First-principles data

formula	space group	system	functional	remark	result
cubic Cl₆Cs₂InLi	Fm3̄m	oxygen on the chlorine site, 8.33% O	DFT-PBE	-	M_tot per cell 1 μ_B; maximum atom-resolved spin moment 0.943 μ_B
monoclinic ordered Si₂.₅Ge₀.₅N₄	Pm	neutral nitrogen vacancy defect (site 2 of 8), 28-atom cell	PBE+D3(BJ)	-	M_tot per cell 1 μ_B; maximum atom-resolved spin moment 0.209 μ_B
rhombohedral PbSSnTe	R3m	neutral tellurium vacancy defect, 28-atom cell	PBE+rVV10L	doubtful	M_tot per cell 0.009 μ_B
rutile (O₂Ti)	-	neutral fluorine interstitial, 24-atom cell	DFT (LDA)	-	M_tot per cell 1 μ_B; maximum atom-resolved spin moment 0.486 μ_B
trigonal ordered Zr₀.₅Ti₀.₅SSe	P3m1	arsenic on the selenium site (next to 3 Ti), 12.5% As	r2SCAN+rVV10	doubtful	M_tot per cell 0.312 μ_B; maximum atom-resolved spin moment 0.083 μ_B
trigonal MoSeTe₃Ti	P3m1	neutral titanium vacancy defect, 24-atom cell	rev-vdW-DF2	-	M_tot per cell 0.002 μ_B; maximum atom-resolved spin moment 0.001 μ_B
orthorhombic ordered Ba₀.₅Sr₀.₅F₂	Pmn2₁	neutral strontium vacancy defect, 24-atom cell	DFT-PBE	-	M_tot per cell 2 μ_B; maximum atom-resolved spin moment 0.201 μ_B
rhombohedral ordered In₀.₅Ga₀.₂₅Al₀.₂₅As	R3m	neutral arsenic vacancy defect (next to 1 Ga and 3 In), 32-atom cell	hybrid DFT (HSE06)	doubtful	M_tot per cell 0.498 μ_B; maximum atom-resolved spin moment 0.058 μ_B
trigonal C₂Na₂Pd	P3̄m1	boron on the carbon site, under -2% of biaxial strain in the (0001) plane (on the ordered crystal's own axes), 1 in 12	DFT-PBE	-	M_tot per cell 1 μ_B; maximum atom-resolved spin moment 0.298 μ_B
orthorhombic ordered Ge₀.₂₅Si₀.₇₅O₂	Cmmm	neutral silicon vacancy defect (site 1 of 2), 24-atom cell	DFT (LDA)	doubtful: the moment doesn't fit the electron count, so bands are partly filled on this k-mesh	M_tot per cell 3.367 μ_B; maximum atom-resolved spin moment 0.425 μ_B
In3GaSe2S2	P3m1	Ge substituting for In (next to 1 Ga and 3 S), 8.33% Ge	DFT (LDA)	doubtful: the moment doesn't fit the electron count, so bands are partly filled on this k-mesh	M_tot per cell 0.661 μ_B; maximum atom-resolved spin moment 0.113 μ_B
trigonal AlAs₃BGa	P3m1	neutral gallium vacancy defect, 24-atom cell	optB88-vdW	doubtful: the moment doesn't fit the electron count, so bands are partly filled on this k-mesh	M_tot per cell 0.805 μ_B; maximum atom-resolved spin moment 0.224 μ_B
NaNbO3	R3c	N substituting for O, 16.7% N	DFT-PBEsol	-	M_tot per cell 1 μ_B; maximum atom-resolved spin moment 0.566 μ_B
In4PAs3	Amm2	Sn substituting for As (site 2 of 2), 8.33% Sn	DFT (LDA)	doubtful	M_tot per cell 0.000 μ_B; maximum atom-resolved spin moment 0.000 μ_B
calcite-type NNaO₃	-	chlorine on the oxygen site, 16.7% Cl	DFT-PBEsol	doubtful	M_tot per cell 0.143 μ_B; maximum atom-resolved spin moment 0.037 μ_B
orthorhombic ordered Ga₀.₂₅Al₀.₇₅P₀.₇₅As₀.₂₅	Pmm2	neutral aluminum vacancy defect (site 3 of 3), 32-atom cell	DFT-PBE	doubtful: the cell, or its vacuum, may be too small for this result	M_tot per cell 0.993 μ_B; maximum atom-resolved spin moment 0.153 μ_B
rhombohedral ordered Cd₀.₅Hg₀.₅S₀.₅Se₀.₅	R3m	neutral mercury vacancy defect, 28-atom cell	DFT-PBE	doubtful	M_tot per cell 0.444 μ_B; maximum atom-resolved spin moment 0.039 μ_B
InGaAl2N4	P-42m	Hg substituting for Al, 1 in 8	mBJ	-	M_tot per cell 1 μ_B; maximum atom-resolved spin moment 0.163 μ_B
rutile GeO₂	-	neutral germanium vacancy defect, 24-atom cell	DFT (r2SCAN)	-	M_tot per cell 4 μ_B; maximum atom-resolved spin moment 0.498 μ_B
AsBrMo	-	sulfur on the bromine site in a sheet, 1 in 12	HSEsol	doubtful	M_tot per cell 1 μ_B
InTe	P63/mmc	P substituting for Te, 1 in 16	PBE+D3(BJ)	doubtful: the moment doesn't fit the electron count, so bands are partly filled on this k-mesh	M_tot per cell 0.545 μ_B; maximum atom-resolved spin moment 0.045 μ_B
hexagonal ordered Ge₁.₅Si₁.₅N₄	P6̄	carbon on the nitrogen site (next to 3 Si), 1 in 16	DFT-PBEsol	-	M_tot per cell 1 μ_B; maximum atom-resolved spin moment 0.228 μ_B
tetragonal ordered Ga₀.₅Al₀.₅Sb₀.₂₅As₀.₇₅	P4̄m2	germanium on the antimony site, 1 in 4	DFT-PBEsol	doubtful	M_tot per cell 0.276 μ_B; maximum atom-resolved spin moment 0.033 μ_B
trigonal ordered Ga₀.₅Al₀.₅As	P3m1	tin on the gallium site (site 3 of 3), 1 in 9	DFT-PBE	doubtful	M_tot per cell 0.375 μ_B; maximum atom-resolved spin moment 0.053 μ_B
trigonal Cd₃S₂Se₃TeZn₃	P31m	neutral cadmium vacancy defect, 36-atom cell	DFT-PBE	doubtful: the moment doesn't fit the electron count, so bands are partly filled on this k-mesh	M_tot per cell 0.727 μ_B; maximum atom-resolved spin moment 0.104 μ_B
spinel N₄Sn₃	-	neutral tin vacancy defect (6-fold site), 28-atom cell	DFT-PBE	-	M_tot per cell 4 μ_B; maximum atom-resolved spin moment 0.475 μ_B
orthorhombic AlB₂N₃	Cmc2₁	neutral interstitial nitrogen, 48-atom cell	DFT-PBE	-	M_tot per cell 1 μ_B; maximum atom-resolved spin moment 0.319 μ_B
zinc-blende InAs	F-43m	neutral As interstitial, 32-atom cell	DFT-PBEsol	doubtful: the moment doesn't fit the electron count, so bands are partly filled on this k-mesh	M_tot per cell 0.852 μ_B; maximum atom-resolved spin moment 0.122 μ_B
rhombohedral In₃O₆Sc	R3	zinc on the indium site (site 3 of 3), 1 in 12	DFT (LDA)	-	M_tot per cell 0.998 μ_B; maximum atom-resolved spin moment 0.097 μ_B
tetragonal ordered Mg₀.₈Zn₀.₂O	I4/m	neutral magnesium vacancy defect, 40-atom cell	DFT-PBEsol	doubtful: the moment doesn't fit the electron count, so bands are partly filled on this k-mesh	M_tot per cell 0.963 μ_B; maximum atom-resolved spin moment 0.149 μ_B
rock-salt AlN	-	carbon on the nitrogen site, 3.7% C	WC	doubtful: the moment doesn't fit the electron count, so bands are partly filled on this k-mesh	M_tot per cell 0.782 μ_B; maximum atom-resolved spin moment 0.268 μ_B
HfNCl	Pmmn	neutral N vacancy, 24-atom cell	DFT (LDA)	doubtful	M_tot per cell 0.043 μ_B; maximum atom-resolved spin moment 0.008 μ_B